Calculated properties

According to DFT-LDA, Ca4Bi2O [I4/mmm] has a volume of 24.7 Å³ per atom. According to r²SCAN+SOC, monoclinic Ta₂Li [P2₁/m] (pressure: 15 GPa) has a volume of 15.3 Å³ per atom.